Computed values

Crystal & Case & Functional & Remark & Surface reaction barrier from the adsorbed reactant, E$_{act}$ [eV] & Saddle-point energy relative to the separated reactants [eV] & Reverse activation energy [eV] \\
\hline
pristine Ni(111) surface & reaction NH3 → NH2* + H* (dissociative adsorption), cell cross-section 0.83 nm² parallel to the surface & rev-vdW-DF2//r2SCAN+rVV10 & r2SCAN+rVV10 missed its lab check on barriers & 1.27 & 0.31 & 1.17 \\